{"compound": "aqueous-phase [MoO(O2)2(H2O)2]", "system": "distorted pentagonal bipyramidal, singlet, ligand bound by 4 O; ligand, in any protonation state: peroxide", "method": "B3LYP-D4/C-PCM with no outer waters", "shortest Mo–O bond distance to the ligand [Å]": 1.927, "longest bond length from Mo to the ligand's O [Å]": 1.949, "bond distance between molybdenum and the oxo oxygen [Å]": 1.677, "shortest bond distance between molybdenum and an aqua ligand [Å]": 2.167, "longest Mo–O(aqua) distance [Å]": 2.385}